Computed values

Crystal; Space group; Functional; Remark; Result
3R-Lu2CCl2; -; r²SCAN+SOC; The undoped crystal's own electrons and holes change the coefficient by 10 μV/K or more up to 10¹⁹ per cm³ at 900 K, and the second set's often at heavier doping and lower temperature too. Those values hang on the gap, and on giving electrons and holes the same relaxation time. r2SCAN usually makes a gap too narrow. HSE06 gives these bands a gap of 1.68 eV; "undoped Seebeck coefficient α at 600 K (scattering rate ∝ DOS) -973 μV K⁻¹; undoped Seebeck coefficient α at 900 K (scattering rate ∝ DOS) -680 μV K⁻¹"
Na5ErMo4O16; I4_1/a; r²SCAN; -; "average phonon frequency of the Na atoms 187 cm⁻¹; average phonon frequency of the Er atoms 128 cm⁻¹; average phonon frequency of the Mo atoms 290 cm⁻¹; average phonon frequency of the O atoms 439 cm⁻¹"